Within PBEsol+D3(BJ), the (0 1 0) facet of monoclinic Sr2SnO2S2 [C2/m] (9.5 Å thick) (remark: doubtful: it includes the strain energy of another functional's geometry) is found to have a surface formation energy of 1.12 J/m^2. Within GGA-PBEsol, the (11-20) facet of rhombohedral GaAl2B2As5 [R3m] (5.6 Å thick) is found to have a surface formation energy of 0.66 J/m^2. The (001) surface of LiUN2 [I41/amd] (13.8 Å film) was studied in PBEsol+D3(BJ) (remark: doubtful: it includes the strain energy of another functional's geometry), where its surface formation energy equals 1.39 J/m^2. The (0 1 0) facet of monoclinic AgCdInSe3 [Cm] (4.3 Å thick) was studied in GGA-PBEsol, where its surface formation energy equals 0.28 J/m^2. The (1 0 0) facet of tetragonal Ba2O [P4/nmm] (5.1 Å thick) was studied in HSE (remark: doubtful: it includes the strain energy of another functional's geometry), where its surface formation energy equals 0.21 J/m^2. The (1 1 0) facet of cubic LiZrRhSn [F-43m] (6.8 Å thick) was studied in PET-OMAD-S (machine-learned potential), where its surface formation energy equals 1.55 J/m^2. The (1 0 1) facet of tetragonal Ti2Co [I4/mmm] (11.3 Å thick) was studied in LDA (remark: doubtful: it includes the strain energy of another functional's geometry), where its surface formation energy equals 2.54 J/m^2. Within HISS, the (1 0 0) facet of tetragonal In2GaTe2Se [I4mm] (8.4 Å thick) (remark: doubtful: it includes the strain energy of another functional's geometry) is found to have a surface formation energy of 0.10 J/m^2. Within SevenNet-l3i5 (machine-learned potential), the (1 0 0) facet of tetragonal Fe3Ni4Ga [I4/mmm] (3.5 Å thick) is found to have a surface formation energy of 1.67 J/m^2. Within GGA-PBEsol, the (1 0 0) facet of tetragonal LaZnAs2 [P4/nmm] (6.1 Å thick) is found to have a surface formation energy of 0.81 J/m^2. Within GGA-PBEsol, the (1 0 0) facet of tetragonal UGeTe [I4/mmm] (8.1 Å thick) is found to have a surface formation energy of 1.24 J/m^2. Within EAM (force field), the (100) surface of CuAl11 [C2/m] (14.5 Å film) is found to have a surface formation energy of 0.99 J/m^2. The (11-20) facet of rhombohedral Cd2Zn3S3Se2 [R3m] (4.0 Å thick) was studied in PET-OMat-S+D3(BJ) (machine-learned potential), where its surface formation energy equals 0.44 J/m^2. The (1 1 0) facet of cubic Fr2KAlCl6 [Fm-3m] (7.5 Å thick) was studied in GGA-PBEsol, where its surface formation energy equals 0.19 J/m^2. The (110) surface of TiPt2Al [P4/mmm] (8.0 Å film) was studied in GGA-PBEsol, where its surface formation energy equals 1.98 J/m^2. The (100) surface of MgZr2Sn [I4/mmm] (4.3 Å film) was studied in MS1 (remark: doubtful: it includes the strain energy of another functional's geometry), where its surface formation energy equals 1.38 J/m^2. Within HSE, the (1 0 0) facet of monoclinic Ru2Si [C2/m] (9.7 Å thick) (remark: doubtful: it includes the strain energy of another functional's geometry) is found to have a surface formation energy of 2.98 J/m^2. The (110) surface of Ba2Hf3O8 [C2/m] (11.4 Å film) was studied in AM05 (remark: doubtful: it includes the strain energy of another functional's geometry), where its surface formation energy equals 0.88 J/m^2. Within r2SCAN+rVV10, the (0 0 1) facet of tetragonal Ba2IrO4 [I4/mmm] (19.8 Å thick) (remark: doubtful: it includes the strain energy of another functional's geometry) is found to have a surface formation energy of 0.66 J/m^2. Within rMS-RPBEl, the (10-10) facet of trigonal Ca2Pd4InSn [P-3m1] (11.8 Å thick) (remark: doubtful: it includes the strain energy of another functional's geometry) is found to have a surface formation energy of 1.09 J/m^2. The (010) surface of Sc6Te2Se [C2/m] (5.7 Å film) was studied in r²SCAN, where its surface formation energy equals 1.13 J/m^2. Within PET-MAD-S 1.6 (machine-learned potential), the (1 1 0) facet of cubic TiPdZn2 [F-43m] (6.5 Å thick) is found to have a surface formation energy of 1.64 J/m^2. The (0 0 1) facet of tetragonal WCr [P4/nmm] (12.0 Å thick) was studied in SevenNet-0 (machine-learned potential), where its surface formation energy equals 3.64 J/m^2. The (1 0 0) facet of monoclinic Al3PAs2 [C2] (5.9 Å thick) was studied in LDA (remark: doubtful: it includes the strain energy of another functional's geometry), where its surface formation energy equals 1.02 J/m^2.